Simulation summary

BaPtSn2Si in I4mm was studied in r²SCAN, where its Bader volume averaged over Ba sites equals 25.5 Å3, its Bader volume averaged over Pt sites equals 27.5 Å3, its Bader volume averaged over Sn sites equals 23.9 Å3 and its Bader volume averaged over Si sites equals 21.4 Å3.
Within r²SCAN+rVV10, CrPoBr in P3m1 is found to have a closest Cr–Br contact distance of 2.67 Å and a closest Cr–Po contact distance of 2.77 Å.
Within r²SCAN+rVV10, AgIn2Te3At in Cm is found to have a Bader volume averaged over Ag sites of 25.7 Å3, a Bader volume averaged over In sites of 24.7 Å3, a Bader volume averaged over Te sites of 43.0 Å3 and a Bader volume averaged over At sites of 51.5 Å3.
Sr2Mg3Zn4 in Cmce was studied in r²SCAN, where its interband ε2 at 0.5 eV equals 108, its interband ε2 at 0.75 eV equals 66, its interband ε2 at 1 eV equals 46, its interband ε2 at 1.25 eV equals 34, its interband ε2 at 1.5 eV equals 24 and its interband ε2 at 2 eV equals 12.
Within r²SCAN, lithium orthothiostannate (Li4SnS4) in Pnma is found to have an electron occupation of the 5s subshell per tin atom of 1.1, a centre of gravity of the occupied Sn 5s states with respect to the top of the valence band of -7.73 eV, an electron occupation of the 5p subshell per tin atom of 2.0, an electron occupation of the 3p subshell per sulfur atom of 5.0 and a centre of gravity of the occupied S 3p states with respect to the top of the valence band of -1.45 eV.
Within r²SCAN+rVV10, RbTlHg2Br6 in C2/c is found to have a formation energy from the elements of -0.88 eV atom⁻¹.
Within r²SCAN, La3Pt8In in R3m is found to have a free-carrier plasma energy without interband screening of 2.94 eV, a smallest principal value of unscreened ħω_p of 2.76 eV, a position of the lowest plasmon resonance of 12.25 eV, a solar absorptance at zero transmittance of 44 %, a light transmittance τv of a 10 nm layer of 18 % and a spectral width of the indefinite-permittivity range of 0.00 eV.
Sc2SeBr2 in R-3m was studied in r²SCAN+rVV10, where its small-sphere absorption in water over the 400–700 nm range equals 31 μm²/μm³ and its small-sphere absorption in water over the 700–1350 nm range equals 17 μm²/μm³.
Within r²SCAN+rVV10, Ba2GdAlTe5 in P-1 is found to have a Néel temperature TN of 0.37 K, a mean-field estimate of the ordering temperature of 2.2 K, a Weiss temperature of -3.0 K, an energy width of the spin-wave spectrum of 0.17 meV and a maximum magnon velocity of 0.12 km s⁻¹.
MnCoRh2 in P4/mmm was studied in r²SCAN, where its atomic volume equals 13.6 A^3/atom.
Within r²SCAN shifted to the HSE06 gap, CaLa2NbO6 in R-3 is found to have a calculated energy difference ΔE (absorption onset minus band gap) of 0.33 eV, an optical absorption edge at 10 μm⁻¹ (direct transitions only) of 2.13 eV, an absorption coefficient at 589 nm from direct transitions of 4.2 per μm and a η_max of an ideal 0.5 μm thick solar cell (direct transitions only) of 10.1 %.
LaY2Te4 in Cmcm was studied in r²SCAN+rVV10, where its electron occupation of the 5d subshell per lanthanum atom equals 1.9, its electron occupation of the 4f subshell per lanthanum atom equals 0.2, its DOS-weighted average of E − EF over occupied La 4f states equals -2.45 eV, its electron occupation of the 4d subshell per yttrium atom equals 2.0, its electron occupation of the 5s subshell per tellurium atom equals 1.7 and its DOS-weighted average of E − EF over occupied Te 5s states equals -12.30 eV.
Within r²SCAN, WCoNi in Imm2 is found to have a g(EF) of 0.29 per eV per atom.
MgGe2Te3 in Immm was studied in r²SCAN+rVV10 shifted to the HSE06 gap, where its refractive index extrapolated to infinite wavelength equals 5.59, its electronic contribution to the dielectric constant equals 31.2, its index of refraction at 589 nm equals 5.05, its long-wavelength birefringence equals 1.579, its Δn(589 nm) equals 3.918 and its optical absorption edge at 1 μm⁻¹ (direct transitions only) equals 0.99 eV.
Within r²SCAN, Ni15GaSi4 in P4/mmm is found to have an EFG Vzz (Ga) of 0.64 ×10²¹ V/m², an EFG asymmetry (Ga) of 0.00, a size of the Ga NMR quadrupolar coupling CQ of 2.66 MHz and a position of the highest-frequency peak in the gallium NQR spectrum of 1.33 MHz.
CuSe6F2 in P-1 was studied in r²SCAN+rVV10, where its formation energy from the elements equals -0.51 eV atom⁻¹.